Calculated properties

MACE-MPA-0 (machine-learned potential) run on UCoSn [P-62m], (10-10) surface, 12.0 Å film finished: γ_surf = 1.44 J m-2
TM run on BaPdAg₂ intermetallic [R-3m, No. 166], (10-10) surface, film 8.0 angstroms in thickness (remark: doubtful: it includes the strain energy of another functional's geometry) finished: γ_surf = 0.96 J m-2
vdW-DF run on Sc₃Ru₂Ir intermetallic [P-3m1, No. 164], (10-10) surface, film 3.9 angstroms in thickness (remark: doubtful: it includes the strain energy of another functional's geometry) finished: γ_surf = 2.04 J m-2
r²SCAN run on Ni₃CuSn₃ intermetallic [Cm, No. 8], (010) surface, film 10.1 angstroms in thickness finished: γ_surf = 1.14 J m-2